Task: estimate the ωB97M-V//ωB97X-D3(BJ) result for gaseous Ta(NH2)2 (name: diamidotantalum) (remark: not checked against measurements).
Answer: ionisation energy (vertical) 6.67 eV, EA_v 0.08 eV, EA (adiabatic) 0.22 eV and vertical detachment energy of the anion 0.33 eV

Q: What does r²SCAN on HSE06 geometries give for Fe on Ga's site in β-Ga2O3 (C2/m) (charge +1, spin 2, on the Ga site with 6 O at a mean 2.00 Å, about C1 symmetry, nucleus: O with 3 Ga at 1.90 to 2.18 Å and 1 Fe at 1.91 Å, 1.91 Å from the atom with the most spin) (remark: the ground state is unsure)?
A: The C_Q(¹⁷O) is -3.49 MHz and the Voronoi atomic spin population ρ is -0.006 electrons.